Calculated properties

With r²SCAN, we obtain for Ba₆MgAg₃ (P2₁/m, no. 11) a formation energy of -0.1 eV per atom.

With r²SCAN, we obtain for AmVS₃ (Pnma, no. 62) a formation energy of -1.6 eV per atom.

Calculations on Sr₂RhPdZn (Imm2, no. 44) with r²SCAN yield a formation energy of -0.5 eV per atom.

Calculations on Nb₂NiAu (P4/mmm, no. 123) with r²SCAN yield a formation energy of -0.1 eV per atom.

Calculations on Ba12MgAu5 (Immm) with r²SCAN yield a formation energy of -0.5 eV per atom.

With r²SCAN, we obtain for TaW (Cm) a formation energy of -0.1 eV per atom.

With r²SCAN, we obtain for Mg2Au6Sn (C2/m) a formation energy of -0.3 eV per atom.

With r2SCAN+U, we obtain for CaCu₃MnRu₃O₁₂ (R3̄, no. 148) a formation energy of -1.5 eV per atom.